{"compound": "(100)-oriented zinc-blende manganese monoselenide surface", "system": "terminated by half a plane of Mn, with Se beneath, from the bulk band edges", "method": "HSE", "electron affinity (EA) [eV]": 4.8}
{"compound": "(100)-oriented AlLa4Si3 surface", "space_group": "Pmm2", "system": "La2Si2-terminated, with La2AlSi beneath", "method": "r²SCAN", "E_vac − E_F [eV]": 2.7}
{"compound": "Nb3AgO8", "space_group": "Ibam", "system": "W at the Nb position, Wyckoff 8j, x = 0.24, y = 0.23, z = 0", "method": "DD-RSH-CAM", "remark": "further charges may be stable", "ε(0/+) − E_v [eV]": 2.97, "E_c − ε(0/+) [eV]": 0.79}
{"compound": "LaVO4", "space_group": "P21/c", "system": "V on La's site", "method": "r²SCAN with HSE06 band edges", "unpaired-spin count for q = +3": 1, "unpaired-spin count for q = +2": 0.00, "unpaired-spin count for q = +1": 1, "unpaired-spin count for q = 0": 2, "unpaired-spin count for q = -1": 3}
{"compound": "Ga4SrO7", "space_group": "C2/c", "system": "neutral Sr vacancy, at the Sr-rich extreme", "method": "r²SCAN", "formation energy [eV]": 11.2}
{"compound": "Nb6Mg3O11", "space_group": "P-3m1", "system": "Nb vacancy, growth conditions giving the lowest defect formation energy", "method": "r²SCAN with HSE06 band edges", "defect formation energy ΔH_D,q (q = +1, E_F = E_V) [eV]": 2.60}
{"compound": "calcite-type scandium orthoborate", "space_group": "R-3c", "system": "O vacancy", "method": "HSE", "remark": "further charges may be stable", "ε(0/2+) − E_v [eV]": 3.67, "E_c − ε(0/2+) [eV]": 2.63, "ε(-/0) − E_v [eV]": 5.92, "E_c − ε(-/0) [eV]": 0.38, "ε(2-/-) − E_v [eV]": 6.17, "E_c − ε(2-/-) [eV]": 0.13}
{"compound": "yttrium gallium garnet (YGG)", "system": "Zr at the Y position", "method": "r²SCAN with HSE06 band edges", "remark": "further charges may be stable", "zero-phonon line (ZPL) for hole capture at q = 0 [eV]": 4.49, "relaxation energy E_rel (hole capture, initial charge 0) [eV]": 0.82, "average vibrational quantum for hole capture by a center of charge 0 [meV]": 68, "lower-bound Huang-Rhys factor for capture of a hole by the defect with charge 0": 12.1, "classical barrier ΔE_b for non-radiative hole capture in the 0 charge state [eV]": 4.11, "photoluminescence peak energy for radiative recombination of a valence-band hole with the defect in charge state 0 [eV]": 3.67}